First-principles data

Cd4Pd2GaAl (space group P-6m2) | r²SCAN-L | density of states within about 0.2 eV of the Fermi energy 0.227 states/eV per atom
palladium diantimonide (space group Fm-3m) | optB88-vdW (remark: without LO-TO splitting) | highest Γ-point phonon frequency 114 cm-1
Rb2Na2ThO4 (space group C2/m) | r2SCAN | static dielectric constant κ 9.6
SnGeS2Se2 (space group C2/m) | rVV10 | mean atomic volume 23.8 Å^3/atom
Sc4InN2S (space group P-6m2) | PBEsol (remark: doubtful) | electrical resistivity at 300 K 23.8 uOhm cm
Zr2CuAs3 (space group P-4m2) | r2SCAN | unit-cell edge length a 3.706 angstrom | c-axis length 8.077 angstrom | density 7.048 g cm⁻³ | mean distance to the closest neighbouring atom 2.691 angstrom | Cu–neighbour distance averaged over the 8 closest atoms 2.757 angstrom
dititanium carbide (space group P-3m1) | HSE06 | mean atomic volume 13.1 Å^3/atom
R-niobium pentoxide (space group C2/m), +2% [010] uniaxial strain | GLLB-SC | calculated smallest direct gap 5.135 eV; vs observed: unstrained Nb2O5 (orthorhombic, Pbam): band gap = 3.5 eV
NaGeO6I (space group P312) | PBEsol | lowest zone-center optical phonon frequency (negative if imaginary) 147.2 cm-1 | mean high-frequency relative permittivity 3.333 | directionally averaged long-wavelength refractive index 1.826 | birefringence (ne − no) -0.317
NiAs-type PtSn | OFR2 | density of states within about 0.2 eV of the Fermi energy 0.365 states/eV per atom | ⟨vF⟩ 9.700 10⁵ m/s
CsK3H4 (space group I4/mmm), at 4.5 GPa | r2SCAN (remark: without LO-TO splitting) | highest Γ-point phonon frequency 910 cm-1
RbCoF6 (space group R-3m) | HSE06 | largest on-site spin moment 1.713 μB
Zr3S3SeTe2 (space group Cm), +3% (001) biaxial strain | r²SCAN+D3(BJ) | mean atomic volume 27.5 Å^3/atom
BeCdGeTe4 (space group I-4) | HSE06 | density 5.472 g cm⁻³ | mean distance to the closest neighbouring atom 2.534 angstrom | unit-cell edge length a 6.114 angstrom | c-axis length 11.44 angstrom | average of the 4 shortest interatomic distances from the Cd site 2.840 angstrom
inverse Heusler Mn2RuSn (space group F-43m) | HISS | calculated bandgap 0.00 eV
Mg2SnPbS2Se2 (space group Cm), +2% uniaxial strain along [001] | r2SCAN | calculated smallest direct gap 1.713 eV